Calculated properties

When a film of P-62m NaO(10-10) on Fd-3m Si(110) is calculated with r2SCAN+rVV10 with HSE06 band edges, the E_v(NaO) - E_v(Si) is -2.23 eV and the E_c(NaO) - E_c(Si) is 0.627 eV.
We ran r2SCAN+rVV10 with HSE06 band edges on a film of Immm Na2PtO2(001) on Pa-3 RuTe2(110) and found that its E_v(Na2PtO2) - E_v(RuTe2) is 0.0475 eV and its E_c(Na2PtO2) - E_c(RuTe2) is 2.54 eV.
We ran r2SCAN+rVV10 with HSE06 band edges on a film of F-43m ZnS(111)A on R-3m YOF(0001) and found that its E_v(ZnS) - E_v(YOF) is 2.12 eV and its E_c(ZnS) - E_c(YOF) is -1.13 eV.
When a film of P2_1/c ZrO2(11-1) on Fm-3m CdO(100) is calculated with r2SCAN+rVV10 with HSE06 band edges, the E_v(ZrO2) - E_v(CdO) is -0.358 eV and the E_c(ZrO2) - E_c(CdO) is 3.97 eV.
When a film of Fm-3m MgS(100) on Cmc2_1 Ag5SbS4(010) is calculated with r2SCAN+rVV10 with HSE06 band edges, the E_v(MgS) - E_v(Ag5SbS4) is -0.214 eV and the E_c(MgS) - E_c(Ag5SbS4) is 2.14 eV.
When a film of Aem2 Bi2TeO5(100) on F-43m GaAs(110) is calculated with r2SCAN+rVV10 with HSE06 band edges, the E_v(Bi2TeO5) - E_v(GaAs) is -2.17 eV and the E_c(Bi2TeO5) - E_c(GaAs) is -0.388 eV.
When a film of Pnma PrScO3(100) on R-3m SrCN2(01-12) is calculated with r2SCAN+rVV10 with HSE06 band edges (remark: 4f levels left out), the E_v(PrScO3) - E_v(SrCN2) is -1.40 eV and the E_c(PrScO3) - E_c(SrCN2) is 0.258 eV.
When a film of Fm-3m MgS(100) on F-43m GaAs(100) is calculated with r2SCAN+rVV10 with HSE06 band edges, the E_v(MgS) - E_v(GaAs) is -2.19 eV and the E_c(MgS) - E_c(GaAs) is 0.343 eV.